Within r2SCAN, the HfTi₂Nb₄Mo (01-15) surface (space group #166) is found to have a work function of 4.12 eV.
the LiPd₂As (331) surface (space group #225) was studied in PBEsol, where its work function equals 3.90 eV.
the Nd₃GeS₂ (010) surface (space group #71) was studied in r2SCAN, where its work function equals 2.83 eV.
Within r2SCAN, the LiGa₂ (511) surface (space group #65) is found to have a work function of 3.85 eV.